Relaxed structures from a DFT study of Ca on Au's site at the coherent twin boundary on (111) in Au (Fm-3m)

They can include metastable forms, forms that only their symmetry keeps from distorting, and reference structures, such as a clean host or a free molecule. Many lattices were held, and may come from another functional. Learned potentials proposed many of the starting structures, and made any amorphous part.

A periodic cell with the fault and a point defect at one site (167 Au and 1 Ca atoms), relaxed in r2SCAN:
168
Lattice="8.7537 -5.054 0 0 10.108 0 0 0 33.4169" pbc="T T T"
Au 5.806 -3.352 2.308
Au 7.293 -0.858 2.35
Au 1.458 -0.842 2.324
Au 4.364 -0.833 2.35
Au 0 1.684 2.324
Au 2.948 1.702 2.308
Au 5.85 1.691 2.35
Au 1.46 4.196 2.35
Au 4.39 4.221 2.35
Au 7.296 4.212 2.324
Au 0 6.704 2.308
Au 2.904 6.745 2.35
Au 7.269 -4.197 4.687
Au 5.802 -1.678 4.721
Au 7.306 0.81 4.721
Au 1.484 0.857 4.687
Au 4.399 0.868 4.721
Au 2.951 3.376 4.721
Au 1.448 5.864 4.721
Au 4.354 5.922 4.721
Au 0 8.394 4.687
Au 2.877 -1.661 4.752
Au 0 3.322 4.752
Au 5.877 3.393 4.752
Au 4.346 -2.509 7.132
Au 7.245 -2.507 7.132
Ca 0 0 7.132
Au 2.96 0.033 7.132
Au 5.836 0 7.132
Au 1.509 2.547 7.132
Au 4.408 2.545 7.132
Au 7.303 2.474 7.132
Au 0 5.018 7.132
Au 2.918 5.054 7.132
Au 5.794 5.087 7.132
Au 1.451 7.528 7.132
Au 2.877 -1.661 9.512
Au 5.802 -1.678 9.542
Au 7.306 0.81 9.542
Au 4.399 0.868 9.542
Au 0 3.322 9.512
Au 2.951 3.376 9.542
Au 5.877 3.393 9.512
Au 1.448 5.864 9.542
Au 4.354 5.922 9.542
Au 7.269 -4.197 9.577
Au 1.484 0.857 9.577
Au 0 8.394 9.577
Au 7.293 -0.858 11.914
Au 1.458 -0.842 11.94
Au 4.364 -0.833 11.914
Au 0 1.684 11.94
Au 5.85 1.691 11.914
Au 1.46 4.196 11.914
Au 4.39 4.221 11.914
Au 7.296 4.212 11.94
Au 2.904 6.745 11.914
Au 5.806 -3.352 11.956
Au 2.948 1.702 11.956
Au 0 6.704 11.956
Au 4.362 -2.518 14.319
Au 7.29 -2.526 14.31
Au 0 0 14.313
Au 2.921 0.004 14.31
Au 5.836 0 14.3
Au 1.464 2.528 14.31
Au 4.392 2.536 14.319
Au 7.297 2.523 14.31
Au 0 5.036 14.319
Au 2.918 5.054 14.3
Au 5.833 5.058 14.31
Au 1.457 7.577 14.31
Au 7.295 -4.212 16.689
Au 2.914 -1.682 16.693
Au 5.835 -1.684 16.688
Au 1.459 0.842 16.689
Au 4.377 0.843 16.688
Au 7.295 0.842 16.688
Au 0 3.364 16.693
Au 2.918 3.37 16.688
Au 5.84 3.372 16.693
Au 1.459 5.896 16.688
Au 4.376 5.896 16.688
Au 0 8.423 16.689
Au 5.835 -3.369 19.07
Au 1.458 -0.842 19.072
Au 4.377 -0.843 19.068
Au 7.295 -0.842 19.068
Au 0 1.683 19.072
Au 2.918 1.685 19.07
Au 5.836 1.685 19.068
Au 1.459 4.212 19.068
Au 4.377 4.211 19.068
Au 7.296 4.212 19.072
Au 0 6.738 19.07
Au 2.918 6.739 19.068
Au 7.295 -2.526 21.449
Au 2.919 -0.001 21.449
Au 5.836 0 21.447
Au 1.458 2.528 21.449
Au 7.293 2.527 21.449
Au 2.918 5.054 21.447
Au 5.835 5.053 21.449
Au 1.46 7.581 21.449
Au 4.378 -2.527 21.45
Au 0 0 21.453
Au 4.376 2.526 21.45
Au 0 5.055 21.45
Au 7.294 -4.211 23.84
Au 2.918 -1.685 23.84
Au 5.838 -1.684 23.84
Au 1.46 0.843 23.84
Au 4.377 0.841 23.84
Au 7.293 0.843 23.84
Au 0 3.369 23.84
Au 2.916 3.37 23.84
Au 5.836 3.369 23.84
Au 1.46 5.897 23.84
Au 4.377 5.895 23.84
Au 0 8.422 23.84
Au 4.378 -2.527 26.23
Au 7.295 -2.526 26.232
Au 0 0 26.227
Au 2.919 -0.001 26.232
Au 5.836 0 26.233
Au 1.458 2.528 26.232
Au 4.376 2.526 26.23
Au 7.293 2.527 26.232
Au 0 5.055 26.23
Au 2.918 5.054 26.233
Au 5.835 5.053 26.232
Au 1.46 7.581 26.232
Au 5.835 -3.369 28.611
Au 1.458 -0.842 28.609
Au 4.377 -0.843 28.613
Au 7.295 -0.842 28.613
Au 0 1.683 28.609
Au 2.918 1.685 28.611
Au 5.836 1.685 28.613
Au 1.459 4.212 28.613
Au 4.377 4.211 28.613
Au 7.296 4.212 28.609
Au 0 6.738 28.611
Au 2.918 6.739 28.613
Au 7.295 -4.212 30.991
Au 2.914 -1.682 30.988
Au 5.835 -1.684 30.993
Au 1.459 0.842 30.991
Au 4.377 0.843 30.993
Au 7.295 0.842 30.993
Au 0 3.364 30.988
Au 2.918 3.37 30.993
Au 5.84 3.372 30.988
Au 1.459 5.896 30.993
Au 4.376 5.896 30.993
Au 0 8.423 30.991
Au 4.362 -2.518 33.362
Au 7.29 -2.526 33.371
Au 0 0 33.368
Au 2.921 0.004 33.371
Au 5.836 0 33.381
Au 1.464 2.528 33.371
Au 4.392 2.536 33.362
Au 7.297 2.523 33.371
Au 0 5.036 33.362
Au 2.918 5.054 33.381
Au 5.833 5.058 33.371
Au 1.457 7.577 33.371

A periodic cell with the fault and a point defect at one site (167 Au and 1 Ca atoms), relaxed in r2SCAN:
168
Lattice="8.7537 -5.054 0 0 10.108 0 0 0 33.4169" pbc="T T T"
Au 8.73 -3.356 2.308
Au 5.818 -3.348 2.337
Au 7.267 -0.837 2.337
Au 2.942 1.698 2.308
Au 5.854 1.706 2.337
Au 4.404 4.217 2.337
Au 0.009 6.712 2.337
Au 2.909 6.712 2.337
Au 1.459 9.238 2.308
Au 4.345 -0.824 2.357
Au 1.459 4.175 2.357
Au 7.327 4.23 2.357
Au 5.836 -1.685 4.737
Au 8.736 -1.657 4.737
Au 4.41 0.844 4.737
Au 7.295 0.842 4.733
Au 8.739 3.34 4.737
Au 2.936 3.397 4.737
Au 5.836 3.369 4.737
Au 1.459 5.896 4.737
Au 4.377 5.896 4.733
Au 7.262 5.898 4.737
Au 2.933 8.394 4.737
Ca 1.459 0.842 4.754
Au 4.404 -2.537 7.143
Au 7.33 -2.548 7.135
Au 5.859 -0.019 7.143
Au 4.341 2.506 7.135
Au 7.267 2.517 7.143
Au 5.813 5.035 7.143
Au 0.005 5.083 7.143
Au 2.913 5.083 7.143
Au 1.459 7.622 7.135
Au 2.954 -0.021 7.182
Au 1.459 2.569 7.182
Au 8.717 5.033 7.182
Au 5.833 -1.683 9.532
Au 1.459 0.842 9.539
Au 7.295 0.842 9.544
Au 5.839 3.371 9.532
Au 1.459 5.893 9.532
Au 4.377 5.896 9.544
Au 7.282 -4.205 9.562
Au 8.741 -1.677 9.562
Au 4.389 0.849 9.562
Au 2.93 3.377 9.562
Au 0 8.409 9.562
Au 2.918 8.409 9.562
Au 5.83 -3.362 11.933
Au 1.459 -0.841 11.927
Au 4.376 -0.842 11.929
Au 7.285 -0.841 11.933
Au 0.001 1.684 11.927
Au 2.917 1.684 11.927
Au 5.842 1.692 11.933
Au 1.459 4.21 11.929
Au 4.387 4.213 11.933
Au 7.296 4.212 11.929
Au 0.003 6.729 11.933
Au 2.914 6.729 11.933
Au 4.375 -2.526 14.311
Au 7.295 -2.527 14.309
Au 0.001 0.001 14.308
Au 2.917 0.001 14.308
Au 5.833 0.001 14.311
Au 1.459 2.526 14.308
Au 4.376 2.527 14.309
Au 7.297 2.528 14.311
Au 0 5.051 14.311
Au 2.918 5.051 14.311
Au 5.838 5.055 14.311
Au 1.459 7.581 14.309
Au 7.296 -4.212 16.689
Au 2.917 -1.684 16.689
Au 5.837 -1.685 16.688
Au 1.459 0.842 16.687
Au 4.376 0.842 16.689
Au 7.295 0.842 16.688
Au 0 3.369 16.689
Au 2.917 3.369 16.689
Au 5.835 3.369 16.688
Au 1.459 5.897 16.688
Au 4.377 5.896 16.688
Au 0 8.424 16.689
Au 5.836 -3.37 19.067
Au 1.459 -0.841 19.068
Au 4.378 -0.843 19.067
Au 7.295 -0.842 19.067
Au 0.001 1.684 19.068
Au 2.917 1.684 19.068
Au 5.836 1.684 19.067
Au 1.459 4.213 19.067
Au 4.377 4.212 19.067
Au 7.294 4.211 19.067
Au 0 6.739 19.067
Au 2.918 6.739 19.067
Au 4.377 -2.527 21.446
Au 7.295 -2.527 21.446
Au 2.919 -0.001 21.445
Au 5.836 0 21.446
Au 1.459 2.528 21.445
Au 4.377 2.527 21.446
Au 7.295 2.527 21.446
Au 0 5.054 21.446
Au 2.918 5.054 21.446
Au 5.835 5.054 21.446
Au 8.753 5.053 21.445
Au 1.459 7.581 21.446
Au 2.919 -1.685 23.835
Au 5.837 -1.685 23.835
Au 1.459 0.842 23.83
Au 4.377 0.841 23.835
Au 7.295 0.842 23.836
Au 0.001 3.37 23.835
Au 2.917 3.37 23.835
Au 5.835 3.369 23.835
Au 8.753 3.369 23.835
Au 1.459 5.897 23.835
Au 4.377 5.896 23.836
Au 7.294 5.895 23.835
Au 4.377 -2.527 26.226
Au 7.295 -2.527 26.224
Au 0.002 0.001 26.221
Au 2.916 0.001 26.221
Au 5.836 0 26.226
Au 1.459 2.525 26.221
Au 4.377 2.527 26.224
Au 7.295 2.527 26.226
Au 0 5.054 26.226
Au 2.918 5.054 26.226
Au 5.836 5.054 26.226
Au 1.459 7.581 26.224
Au 5.835 -3.369 28.604
Au 1.459 -0.842 28.604
Au 4.371 -0.839 28.599
Au 7.294 -0.842 28.604
Au 0 1.685 28.604
Au 2.918 1.685 28.604
Au 5.837 1.685 28.604
Au 1.459 4.205 28.599
Au 4.378 4.212 28.604
Au 7.3 4.215 28.599
Au 0 6.738 28.604
Au 2.918 6.738 28.604
Au 7.292 -4.208 30.984
Au 5.82 -1.675 30.973
Au 8.749 -1.685 30.984
Au 1.459 0.842 30.982
Au 4.379 0.846 30.984
Au 7.295 0.842 30.992
Au 2.922 3.369 30.984
Au 5.852 3.379 30.973
Au 1.459 5.878 30.973
Au 4.377 5.896 30.992
Au 0.002 8.419 30.984
Au 2.916 8.419 30.984
Au 7.265 -2.51 33.339
Au 4.407 2.544 33.339
Au 1.459 7.546 33.339
Au 0.002 0.001 33.357
Au 2.916 0.001 33.357
Au 5.824 0.01 33.378
Au 8.751 -0.015 33.378
Au 1.459 2.525 33.357
Au 7.309 2.533 33.378
Au 2.92 5.039 33.378
Au 5.848 5.064 33.378
Au 4.363 7.587 33.378

A periodic cell with the fault and a point defect at one site (167 Au and 1 Ca atoms), relaxed in r2SCAN:
168
Lattice="8.7537 -5.054 0 0 10.108 0 0 0 33.4169" pbc="T T T"
Au 5.836 -3.369 2.354
Au 8.719 -3.369 2.354
Au 4.394 -0.872 2.354
Au 7.295 -0.842 2.354
Ca 2.918 1.685 2.355
Au 5.871 1.685 2.354
Au 1.442 4.242 2.354
Au 4.394 4.242 2.354
Au 7.295 4.212 2.354
Au 0 6.739 2.354
Au 2.918 6.739 2.354
Au 1.441 9.236 2.354
Au 2.918 -1.654 4.734
Au 0.027 3.354 4.734
Au 5.809 3.354 4.734
Au 5.859 -1.69 4.752
Au 1.432 0.827 4.784
Au 4.404 0.827 4.784
Au 7.311 0.825 4.752
Au 2.918 3.401 4.784
Au 8.73 3.364 4.752
Au 1.466 5.919 4.752
Au 4.37 5.919 4.752
Au 7.278 5.879 4.752
Au 4.38 -2.514 7.139
Au 7.305 -2.537 7.139
Au 7.285 2.517 7.139
Au 0.013 5.05 7.139
Au 5.823 5.05 7.139
Au 1.456 7.594 7.139
Au 2.918 0.003 7.155
Au 5.866 -0.017 7.177
Au 1.462 2.525 7.155
Au 4.374 2.525 7.155
Au 8.724 5.037 7.177
Au 2.918 5.088 7.177
Au 7.289 -4.209 9.546
Au 5.837 -1.69 9.546
Au 8.752 -1.684 9.536
Au 1.458 0.842 9.54
Au 4.378 0.842 9.54
Au 7.3 0.845 9.546
Au 2.918 3.371 9.54
Au 5.838 3.37 9.536
Au 1.454 5.9 9.546
Au 4.382 5.9 9.546
Au -0.001 8.417 9.546
Au 2.918 8.421 9.536
Au 5.836 -3.369 11.927
Au 1.46 -0.841 11.919
Au 4.376 -0.841 11.919
Au 7.295 -0.843 11.919
Au 0.001 1.685 11.919
Au 2.918 1.685 11.918
Au 5.835 1.685 11.919
Au 1.459 4.21 11.919
Au 4.377 4.21 11.919
Au 7.294 4.211 11.919
Au 0 6.739 11.927
Au 2.918 6.739 11.919
Au 4.376 -2.526 14.301
Au 7.296 -2.527 14.301
Au 0 0 14.3
Au 2.918 0.001 14.301
Au 5.836 0 14.3
Au 1.46 2.527 14.301
Au 4.376 2.527 14.301
Au 7.294 2.527 14.301
Au 0 5.053 14.301
Au 2.918 5.054 14.3
Au 5.835 5.053 14.301
Au 1.46 7.582 14.301
Au 7.295 -4.211 16.68
Au 2.918 -1.685 16.681
Au 5.835 -1.685 16.68
Au 1.459 0.842 16.68
Au 4.377 0.842 16.68
Au 7.295 0.843 16.68
Au 0 3.369 16.681
Au 2.918 3.369 16.68
Au 5.836 3.369 16.681
Au 1.459 5.896 16.68
Au 4.377 5.896 16.68
Au 0 8.423 16.68
Au 5.836 -3.369 19.061
Au 1.459 -0.842 19.061
Au 4.377 -0.842 19.061
Au 7.295 -0.842 19.061
Au 0 1.684 19.061
Au 2.918 1.685 19.06
Au 5.836 1.684 19.061
Au 1.459 4.212 19.061
Au 4.377 4.212 19.061
Au 7.295 4.212 19.061
Au 0 6.739 19.061
Au 2.918 6.738 19.061
Au 4.377 -2.527 21.442
Au 7.295 -2.527 21.442
Au 0 0 21.442
Au 2.918 0.001 21.44
Au 5.836 0 21.442
Au 1.459 2.527 21.44
Au 4.376 2.527 21.44
Au 7.295 2.527 21.442
Au 0 5.054 21.442
Au 2.918 5.054 21.442
Au 5.836 5.054 21.442
Au 1.459 7.581 21.442
Au 7.295 -4.212 23.835
Au 2.918 -1.685 23.833
Au 5.836 -1.685 23.835
Au 1.461 0.843 23.832
Au 4.375 0.843 23.832
Au 7.295 0.842 23.835
Au 0 3.369 23.833
Au 2.918 3.368 23.832
Au 5.836 3.369 23.833
Au 1.459 5.896 23.835
Au 4.377 5.896 23.835
Au 0 8.423 23.835
Au 4.377 -2.527 26.225
Au 7.295 -2.527 26.225
Au 0.004 0.003 26.221
Au 2.918 0 26.226
Au 5.831 0.003 26.221
Au 1.459 2.527 26.226
Au 4.377 2.527 26.226
Au 7.295 2.527 26.225
Au 2.918 5.049 26.221
Au 0 5.054 26.225
Au 5.836 5.054 26.225
Au 1.459 7.581 26.225
Au 5.836 -3.369 28.61
Au 8.751 -3.367 28.605
Au 4.376 -0.846 28.605
Au 7.281 -0.835 28.595
Au 2.918 1.685 28.604
Au 5.838 1.687 28.605
Au 1.456 4.212 28.605
Au 4.38 4.212 28.605
Au 7.308 4.219 28.595
Au 0 6.739 28.61
Au 2.918 6.723 28.595
Au 1.46 9.262 28.605
Au 7.304 -4.204 30.997
Au 5.825 -1.681 30.997
Au 8.726 -1.669 30.959
Au 1.459 0.843 30.978
Au 4.376 0.843 30.978
Au 7.286 0.85 30.997
Au 2.918 3.369 30.978
Au 5.864 3.385 30.959
Au 1.457 5.885 30.997
Au 4.379 5.885 30.997
Au 0.011 8.427 30.997
Au 2.918 8.391 30.959
Au 2.918 -0.029 33.339
Au 1.433 2.542 33.339
Au 4.402 2.542 33.339
Au 7.279 -2.51 33.373
Au 0.027 0.015 33.391
Au 5.809 0.015 33.391
Au 8.731 0.005 33.373
Au 7.31 2.544 33.373
Au 2.918 5.023 33.391
Au 5.858 5.059 33.373
Au 1.466 7.559 33.373
Au 4.37 7.559 33.373

A periodic cell with the fault and a point defect at one site (167 Au and 1 Ca atoms), relaxed in r2SCAN:
168
Lattice="8.7537 -5.054 0 0 10.108 0 0 0 33.4169" pbc="T T T"
Au 5.859 -3.383 2.352
Au 1.484 -0.857 2.401
Au 4.391 -0.857 2.368
Au 7.3 -0.823 2.368
Au 0 1.713 2.401
Au 2.895 1.671 2.352
Au 5.816 1.68 2.368
Au 1.453 4.231 2.368
Au 4.363 4.197 2.368
Au 7.27 4.197 2.401
Au 2.938 6.734 2.368
Au 0 6.765 2.352
Au 5.845 -1.688 4.747
Au 4.369 0.836 4.747
Au 7.293 0.852 4.747
Au 2.909 3.366 4.747
Au 1.461 5.906 4.747
Au 4.384 5.89 4.747
Au 7.295 -4.212 4.762
Au 2.944 -1.7 4.781
Au 1.459 0.842 4.762
Au 0 3.399 4.781
Au 5.81 3.354 4.781
Au 0 8.423 4.762
Au 7.296 -2.525 7.147
Au 0 0 7.147
Au 2.919 -0.002 7.147
Au 5.836 0 7.145
Au 1.458 2.529 7.147
Au 7.292 2.527 7.147
Au 2.918 5.054 7.145
Au 5.834 5.052 7.147
Au 1.462 7.581 7.147
Au 4.389 -2.534 7.158
Au 4.365 2.52 7.158
Au 0 5.068 7.158
Au 7.296 -4.212 9.537
Au 2.919 -1.685 9.537
Au 5.839 -1.685 9.541
Au 1.458 0.842 9.537
Au 4.375 0.84 9.541
Au 7.293 0.845 9.541
Au 0 3.37 9.537
Au 2.915 3.369 9.541
Au 5.835 3.369 9.537
Au 1.46 5.899 9.541
Au 4.378 5.894 9.541
Au 0 8.424 9.537
Au 5.837 -3.37 11.919
Au 1.459 -0.842 11.918
Au 4.377 -0.843 11.918
Au 7.296 -0.842 11.918
Au 0 1.684 11.918
Au 2.917 1.684 11.919
Au 5.835 1.685 11.918
Au 1.458 4.212 11.918
Au 4.377 4.211 11.918
Au 7.295 4.212 11.918
Au 0 6.74 11.919
Au 2.919 6.739 11.918
Au 4.377 -2.527 14.3
Au 7.295 -2.527 14.298
Au 0 0 14.299
Au 2.918 0 14.298
Au 5.836 0 14.297
Au 1.459 2.527 14.298
Au 4.377 2.527 14.3
Au 7.294 2.527 14.298
Au 0 5.054 14.3
Au 2.918 5.054 14.297
Au 5.836 5.054 14.298
Au 1.459 7.581 14.298
Au 7.294 -4.211 16.678
Au 2.917 -1.684 16.678
Au 5.836 -1.684 16.678
Au 1.459 0.843 16.678
Au 4.377 0.841 16.678
Au 7.294 0.842 16.678
Au 0 3.369 16.678
Au 2.917 3.37 16.678
Au 5.836 3.37 16.678
Au 1.46 5.896 16.678
Au 4.376 5.895 16.678
Au 0 8.423 16.678
Au 5.835 -3.369 19.057
Au 1.458 -0.842 19.058
Au 4.377 -0.842 19.058
Au 7.295 -0.843 19.058
Au 0 1.684 19.058
Au 2.919 1.685 19.057
Au 5.836 1.685 19.058
Au 1.459 4.211 19.058
Au 4.377 4.212 19.058
Au 7.296 4.212 19.058
Au 0 6.737 19.057
Au 2.917 6.739 19.058
Au 4.376 -2.527 21.437
Au 7.294 -2.528 21.436
Au 0 0 21.439
Au 2.917 0.001 21.436
Au 5.836 0 21.439
Au 1.46 2.526 21.436
Au 4.378 2.527 21.437
Au 7.296 2.527 21.436
Au 0 5.053 21.437
Au 2.918 5.054 21.439
Au 5.836 5.055 21.436
Au 1.458 7.581 21.436
Au 7.295 -4.212 23.83
Au 2.914 -1.682 23.825
Au 5.835 -1.685 23.828
Au 1.459 0.842 23.83
Au 4.377 0.843 23.828
Au 7.295 0.842 23.828
Au 0 3.364 23.825
Au 2.918 3.369 23.828
Au 5.84 3.372 23.825
Au 1.458 5.896 23.828
Au 4.377 5.897 23.828
Au 0 8.424 23.83
Au 4.365 -2.52 26.209
Au 7.292 -2.526 26.219
Au 0 0 26.22
Au 2.92 0.002 26.219
Au 5.836 0 26.223
Au 1.462 2.528 26.219
Au 4.389 2.534 26.209
Au 7.295 2.524 26.219
Au 0 5.04 26.209
Au 2.918 5.054 26.223
Au 5.834 5.056 26.219
Au 1.459 7.578 26.219
Au 5.81 -3.355 28.574
Au 7.293 -0.852 28.609
Au 1.459 -0.842 28.593
Au 4.37 -0.836 28.609
Au 0 1.685 28.593
Au 2.944 1.699 28.574
Au 5.845 1.688 28.609
Au 1.461 4.202 28.609
Au 4.384 4.218 28.609
Au 7.295 4.212 28.593
Au 0 6.709 28.574
Au 2.909 6.742 28.609
Au 7.27 -4.198 30.955
Au 2.895 -1.671 31.004
Au 5.816 -1.68 30.988
Au 7.3 0.823 30.988
Au 1.483 0.856 30.955
Au 4.391 0.857 30.988
Au 0 3.342 31.004
Au 2.937 3.374 30.988
Au 5.859 3.383 31.004
Au 1.453 5.877 30.988
Au 4.363 5.911 30.988
Au 0 8.395 30.955
Au 4.377 -2.527 33.386
Au 7.278 -2.497 33.386
Ca 0 0 33.387
Au 2.952 0 33.386
Au 5.836 0 33.386
Au 4.377 2.527 33.386
Au 7.278 2.497 33.386
Au 1.476 2.557 33.386
Au 0 5.054 33.386
Au 2.918 5.054 33.386
Au 5.801 5.054 33.386
Au 1.476 7.551 33.386
